Calculations on zirconium molybdenum tin selenide (Zr₂MoSn₂Se₁₀) (space group P3m1, trigonal) with rev-vdW-DF2 yield a density of states within about 0.4 eV of the Fermi level of 0.306 states/eV per atom.
With MACE-MPA-0 (machine-learned potential), we obtain for CoPdFe intermetallic (space group Imm2, orthorhombic) (remark: without LO-TO splitting) a highest zone-center phonon of 201 cm⁻¹.
Calculations on Ag4Sn (space group C2/m) with DFT (PBEsol) yield a volume of 17.8 Å³ per atom.
With r2SCAN+rVV10, we obtain for NbBSe (space group R3̄m, rhombohedral) a volume of 15.1 Å³ per atom.
With DD-r2SCANH, we obtain for C₆Cl₈O₄ (space group P1̄, triclinic) (3 GPa) a calculated smallest direct gap of 4.877 eV.
Calculations on Al₃B₄N₆As (space group R3m, rhombohedral) (under biaxial strain of -0.8% in the (0001) plane) with r2SCAN meta-GGA (remark: doubtful: a label or description may not fit the structure that was computed) yield a longest distance from As to its first shell of neighbours of 1.936 Å.
With r2SCAN meta-GGA, we obtain for Bi₃O₄Cl (space group P4/mmm, tetragonal) (using the Bi₃O₄Br cell parameters) a shear modulus (Hill average) of 25.82 GPa, a Young's modulus (Hill average) of 67.64 GPa, an elastic constant C11 of 141.3 GPa, an elastic constant C12 of 74.97 GPa and an elastic constant C13 of 22.28 GPa.
With r2SCAN meta-GGA, we obtain for ZnRhTe (space group F-43m) (-2.4% biaxial strain in the (110) plane) a volume of 18.9 Å³ per atom.
With r2SCAN meta-GGA, we obtain for Mn₂CuGa intermetallic (space group F4̄3m, cubic) a formation energy of -0.16 eV per atom.
With HSE06 hybrid DFT, we obtain for scheelite SrWO4 (space group I41/a) (+3% shear strain between [001] and [100]) a calculated smallest direct gap of 5.949 eV.
Calculations on InSCl (space group R3m, rhombohedral) with r2SCAN+D3(BJ) yield a shear modulus (Hill average) of 10.09 GPa, a Young's modulus (Hill average) of 26.76 GPa, an elastic constant C11 of 66.65 GPa, an elastic constant C12 of 22.66 GPa and an elastic constant C13 of 11.26 GPa.
With PET-OMAD-S+D3(BJ) (machine-learned potential), we obtain for indium gallium aluminum phosphide (In₃GaAl₃P₇) (space group R3m, rhombohedral) a bulk modulus of 78 GPa.